compound; case; theory; remark; initial-state contribution to the Hf 4f binding-energy shift, measured from the mean line inside amorphous HfO₂ [eV]
film of HfO₂ on nitrided-SiO₂/Si(001); model's only Hf atom bonded to four O and one N in the amorphous HfO2 in a stack; PBEsol on HSE06 geometries; "atoms' shifts narrowly missed their lab check; one small model of the interface; the frozen core made Hf's shifts 21% too large in test molecules"; -0.76